Simulation summary

- hexagonal GaN, Al–N complex (Al_Ga–N_i), charge +2, spin 1/2, about C1 symmetry, nucleus: Ga with 4 N at 1.92 to 1.97 Å, 5.36 Å from the atom with the most spin: hybrid DFT (HSE06) (remark: the isotropic part lacks core polarization) ⁶⁹Ga isotropic hyperfine coupling 7.59 MHz, axial hyperfine coupling constant b of ⁶⁹Ga (with A∥ = a + 2b) 0.81 MHz
- beta-Ga2O3, Mg replacing Ga, charge +1, spin 1, on the Ga site with 6 O at a mean 2.00 Å, about C1 symmetry, nucleus: Ga with 4 O at 1.81 to 1.90 Å, 3.34 Å from the atom with the most spin: PBEsol on HSE06 geometries (remark: the isotropic part lacks core polarization) ⁶⁹Ga isotropic hyperfine coupling -26.5 MHz, axial hyperfine coupling constant b of ⁶⁹Ga (with A∥ = a + 2b) -0.65 MHz
- InGaZnO4 in P2/m, vacancy of Zn next to interstitial H, Ga and Zn ordered in rows, charge 0, spin 1/2, about C1 symmetry, nucleus: Ga with 4 O at 1.82 to 1.88 Å, 2.69 Å from the atom with the most spin: PBEsol on HSE06 geometries (remark: this charge is never the stable one; the isotropic part lacks core polarization) ⁶⁹Ga isotropic hyperfine coupling -22.6 MHz, axial hyperfine coupling constant b of ⁶⁹Ga (with A∥ = a + 2b) 0.35 MHz
- α-quartz SiO2 in P3221, Ga on Si's site next to N on O's site, charge 0, spin 1, about C1 symmetry, nucleus: Ga with 3 O at 1.76 to 1.77 Å and 1 N at 2.00 Å, part of the defect, 2.0 Å from the atom with the most spin: r2SCAN on HSE06 geometries (remark: the isotropic part lacks core polarization; in a test radical the isotropic part was over 25% off the all-electron value) ⁶⁹Ga isotropic hyperfine coupling -54.3 MHz, axial hyperfine coupling constant b of ⁶⁹Ga (with A∥ = a + 2b) 0.89 MHz
- ordered Hf0.5Zr0.5O2 in Pc, no. 7, Ga replacing Hf, polar orthorhombic phase, Hf and Zr in alternate (001) planes, charge +1, spin 1, about C1 symmetry, nucleus: Ga with 5 O at 1.90 to 2.04 Å, part of the defect, 2.01 Å from the atom with the most spin: PBEsol on HSE06 geometries (remark: a lower, rearranged state exists; the isotropic part lacks core polarization) ⁶⁹Ga isotropic hyperfine coupling -44.0 MHz, axial hyperfine coupling constant b of ⁶⁹Ga (with A∥ = a + 2b) -0.55 MHz
- diamond cubic Si, Ga–vacancy pair (Ga_Si–V_Si), charge 0, spin 1/2, about Cs symmetry, nucleus: Ga with 3 Si at 2.37 to 2.38 Å, part of the defect, 4.06 Å from the atom with the most spin: hybrid DFT (HSE06) (remark: rough, as it's sensitive to the k-mesh; the isotropic part lacks core polarization) ⁶⁹Ga isotropic hyperfine coupling -5.85 MHz, axial hyperfine coupling constant b of ⁶⁹Ga (with A∥ = a + 2b) 3.08 MHz